| Compound | System | Method | Remark | Result |
|---|---|---|---|---|
| amorphous HfO2 with 6.7 OH per nm² | reaction O-H* + LaCp3 → O-La(C5H5)2* + CpH (LaCp3 = tris(cyclopentadienyl)lanthanum) at a full inhibitor layer of butanethiol (bound by BuSH + OH* → C4H9S* + H2O; 3.3 per nm²), 1.19 nm² cell, gas at 10 Pa | transition-state theory on HSE06-D3(BJ)//r²SCAN+rVV10 | not checked against measurements; one patch of a glass that a learned potential made; the inhibitors move aside, over an unknown barrier; with estimated vibrations | activation energy for reaction out of the adsorbed state from the Arrhenius equation at 250 °C 1.90 eV; log10 of the rate constant from the adsorbed state in s⁻¹ at 250 °C -5.2; log10 of the reverse rate constant in s⁻¹ at 250 °C 9.0; log10 of the reactive sticking probability at 250 °C -12.7 |
| methylated amorphous SiO2 with 2.8 Si-CH3/nm² and 1.4 OH/nm² (model of SiOCH) | reaction O-H* + Ru(tmm)(CO)3 → O-Ru(CO)3(tmm·H)* (Ru(tmm)(CO)3 = tricarbonyl(trimethylenemethane)ruthenium) at a full inhibitor layer of (tert-butyl)(dimethylamino)dimethylsilane (bound by SiMe2(tBu)(NMe2) + H* → SiC6H15* + C2H7N; 0.7 per nm²), 1.45 nm² cell, gas at 10 Pa | transition-state theory on rev-vdW-DF2//r²SCAN+rVV10 | not checked against measurements; one patch of a glass that a learned potential made; the slab may have a lower form; with estimated vibrations | activation energy for reaction out of the adsorbed state from the Arrhenius equation at 250 °C 1.81 eV; log10 of the rate constant from the adsorbed state in s⁻¹ at 250 °C -4.3; log10 of the reverse rate constant in s⁻¹ at 250 °C 5.2; lg(rf / s⁻¹) per site, reverse reaction excluded, T = 250 °C -13.8 |
| pristine (100) surface of TiN | reaction [C4H10Si]H* + Ru(EtCp)2 → [C4H10Si]Ru(EtCp)* + EtCpH (Ru(EtCp)2 = bis(ethylcyclopentadienyl)ruthenium) at a full inhibitor layer of butylsilane (bound by SiH3(nBu) → SiC4H11* + ½ H2; 5.6 per nm²), less one molecule per cell,, 1.78 nm² cell, gas at 10 Pa | transition-state theory on optB88-vdW//r²SCAN+rVV10 | not checked against measurements; from a constrained structure, not a true saddle; other bonds change too; with estimated vibrations | activation energy for reaction out of the adsorbed state from the Arrhenius equation at 250 °C 5.61 eV; log10 of the rate constant from the adsorbed state in s⁻¹ at 250 °C -40.5; log10 of the reactive sticking probability at 250 °C -51.8 |
| bare W(110) | reaction SiH(NMe2)3 → Si(NMe2)3* + H* (SiH(NMe2)3 = tris(dimethylamino)silane) at a full inhibitor layer of aniline (bound by aniline → C6H6N* + ½ H2; 2.7 per nm²), 1.48 nm² cell, gas at 10 Pa | transition-state theory on rev-vdW-DF2//r²SCAN+rVV10 | not checked against measurements; with estimated vibrations | activation energy for reaction out of the adsorbed state from the Arrhenius equation at 250 °C 1.63 eV; log10 of the rate constant from the adsorbed state in s⁻¹ at 250 °C -5.4; log10 of the reverse rate constant in s⁻¹ at 250 °C -4.2; log10 of the reactive sticking probability at 250 °C -17.8 |